Computed values

| formula | symmetry | system | theory | DOS near EF (about ±0.4 eV) [states/eV per atom] | spin polarization P close to the Fermi level [%] | cell spin magnetic moment [μ_B] | largest local magnetic moment (spin contribution) [μ_B] |
|---|---|---|---|---|---|---|---|
| PuH₃ | P6₃/mmc | La replacing Pu, sublattice concentration 1/6 | r2SCAN | 0.234 | 95.57 | 25 | 4.165 |